{"compound": "MoCp(CO)2(NO) adsorbed on Mo(321) precovered with 1.8 (Cp) per nm²", "system": "1.67 nm² cell", "method": "rev-vdW-DF2", "remark": "this method missed its lab check on clean surfaces; an adsorbed state may be short-lived; it may split as it lands", "adsorption energy penalty vs. the clean surface (positive = weaker binding) [eV]": 0.69}
{"compound": "ilmenite phase of PbSnO3", "system": "fully relaxed", "method": "HSE06 on r2SCAN+rVV10 geometries", "remark": "not checked against measurements; the ilmenite-type cell's phonons weren't tested", "total energy referenced to the perovskite polymorph [meV per formula unit]": -355.8}
{"compound": "(Mg, Zr)-codoped w-GaN with Mg on 16.7% and Zr on 16.7% of cation sites", "system": "(0001) thin film under 0% biaxial strain, one quasirandom Ga32Mg8Zr8N48 supercell", "method": "LDA", "remark": "not checked against measurements", "static dielectric constant in the c-plane, strain-clamped": 11.05, "ε33^S (static)": 14.11}
{"compound": "gas-phase dissociative ionization e⁻ + AlH(OiPr) → Al(OiPr) + H⁺ + 2 e⁻", "method": "B2GP-PLYP-D3(BJ)//ωB97X-D3(BJ)", "remark": "not checked against measurements", "minimum energy thermochemically required for the reaction at 0 K [eV]": 14.99}
{"compound": "2-atom Ir cluster on hydroxylated monoclinic HfO2(-111), with 2.3 terminal OH and 2.3 bridging OH per nm²", "system": "most stable structure found, including reactions with the surface", "method": "HSE06+D3(BJ)//r2SCAN+rVV10", "remark": "the same calculation in r2SCAN+rVV10 missed its lab check; it reacts with the surface, and a lower structure may well be missing", "energy gain per atom on clustering of isolated adatoms (positive if clustering is favourable) [eV]": 0.47, "mean adsorption energy per atom relative to free atoms (positive = exothermic) [eV]": 3.78}
{"compound": "a Si dangling bond (backed by two Ge and one O) with added H near the interface of HfO2/SiO2 on Si0.75Ge0.25(001) strained to Si", "system": "0.4 Å into the Si0.75Ge0.25 from interface 4, the lower (001) face of Si0.75Ge0.25 against SiO2", "method": "HISS", "remark": "one site in one model; a lower structure may be missing; the same calculation in HSE06 missed its lab check", "passivation energy referenced to molecular H2 (negative = exothermic, EF at mid-gap of Si0.75Ge0.25) [eV]": -1.45}
{"compound": "the gas-phase reaction SOCl2 → SOCl + Cl", "method": "ωB97M-V//PBE0-D3(BJ)", "remark": "not checked against measurements", "ΔH_diss(298 K) of the bond [kJ mol⁻¹]": 213.4, "ΔG (298 K, 1 bar) [kJ mol⁻¹]": 173, "ΔG (500 K, 1 bar) [kJ mol⁻¹]": 145, "ΔG (700 K, 1 bar) [kJ mol⁻¹]": 118}
{"compound": "polar orthorhombic (Pca21) Hf0.5Zr0.5O2 with Ge on 6.25% of the cation sites", "system": "(111) film at +1% biaxial strain, one quasi-random Hf15Zr15Ge2O64 cell, single domain, axis 1 the long one and 3 along the polarization as counted from fluorite", "method": "PBEsol", "remark": "not checked against measurements", "piezoelectric coefficient e33 [C/m2]": -1.76, "piezoelectric coefficient e31 [C/m2]": -2.71, "piezoelectric coefficient e32 [C/m2]": -1.87, "piezoelectric coefficient e15 [C/m2]": -0.55, "piezoelectric coefficient e24 [C/m2]": 0.75}
{"compound": "2H-WSe2", "system": "C substituting for W, chemical potentials referenced to the elemental phases", "method": "r2SCAN+rVV10 with HSE06 band edges", "remark": "not checked against measurements", "formation energy with the Fermi level at midgap [eV]": 7.08, "most stable charge state with the Fermi level at midgap [e]": -1}
{"compound": "amorphous indium-gallium oxide (1:5 In:Ga)", "system": "In atom (bonded to 6 O at 2.04 to 2.32 Å), quenched, defect-free, sample ID 2", "method": "r2SCAN with semicore states", "remark": "such values missed their lab check, which had only other elements; a learned potential made the glass", "nuclear quadrupole interaction constant C_Q(¹¹⁵In) [MHz]": 213}
{"compound": "interstitial H in amorphous In-Ga-Zn oxide (In:Ga:Zn = 2:3:1)", "system": "174-atom sample no. 3, Fermi level at the conduction band minimum, against ½H2", "method": "DD-PBE0", "remark": "a learned potential made the glass; not checked against measurements", "defect formation energy at the lowest-energy site, q = +1 [eV]": -0.38, "most-stable-site formation energy (charge -1, only hydridic H counted at -1) [eV]": 0.11, "minimum E_form over sites (q = -1, hydroxyl next to 2 trapped electrons) [eV]": -0.48}
{"compound": "(Mg, Si)-codoped w-GaN with Mg on 16.7% and Si on 16.7% of cation sites", "system": "(0001) film, εxx = εyy = 0%, single SQS cell (Ga32Mg8Si8N48), single ferroelectric domain", "method": "LDA", "remark": "not checked against measurements", "piezoelectric coefficient e33 [C/m2]": 0.97, "piezoelectric coefficient e31 [C/m2]": -0.49, "piezoelectric coefficient e15 [C/m2]": -0.33, "substrate-clamped piezoelectric coefficient (e31,f) [C/m2]": -0.76}
{"compound": "Al2SiO5 in the amorphous state", "system": "reaction Si-O + H2O → Si-OH + H-O of one molecule with one Si-O bond, one site selected for a low-lying product, d(Si–O) = 1.61 Å, ∠Si–O–Al = 113°, attacked Si with 4 O neighbors, leaving O with 1 Si and 1 Al", "method": "r2SCAN on r2SCAN+rVV10 geometries", "remark": "barely checked against measurements; a learned potential made the glass; other bonds change too; probably about 0.2 eV too low, to judge by coupled cluster on molecules; the search is unsure in glasses with a metal; the highest of 2 saddles; a higher saddle may lie on the way", "ΔE‡ (relative to the separated gas molecule and glass) [eV]": 0.50}
{"compound": "gaseous BBr3(CO)", "system": "name: tribromo(carbonyl)boron", "method": "ωB97X-D3(BJ)", "B–Br interatomic distance (central atom to ligand) [Å]": 1.975, "B–C interatomic distance [Å]": 1.618, "∠Br–B–Br [degrees]": 115, "angle between the B–Br and B–C bonds [degrees]": 103}
{"compound": "N2H4* decomposition to 2 NH2* on the acetylacetonate-covered Ru(0001) surface (2.5 ligands/nm²)", "system": "1.59 nm² cell, acac: acetylacetonate", "method": "rev-vdW-DF2", "remark": "this method missed its lab check on clean surfaces' barriers", "barrier height from the adsorbed reactant to the transition state [eV]": 0.69, "Ea,rev (from separately adsorbed products) [eV]": 1.73}
{"compound": "KAu3Sn3", "space_group": "Pmmn", "system": "relaxed using the r2SCAN functional, a the shortest axis and c the longest", "method": "PBEsol + Boltzmann transport with a constant mean free path", "remark": "the same calculation in r2SCAN missed its lab check", "low-field ordinary Hall constant at 295 K for a field applied along the a direction (positive if hole-like) [×10⁻¹⁰ m³/C]": 0.890, "ordinary low-field Hall coefficient RH for B ∥ b at 295 K (negative for electrons) [×10⁻¹⁰ m³/C]": -1.91, "low-field ordinary Hall coefficient RH at 295 K for B ∥ c [×10⁻¹⁰ m³/C]": -1.20, "ordinary ⟨RH⟩ (295 K, B → 0, orientation average) [×10⁻¹⁰ m³/C]": -0.740}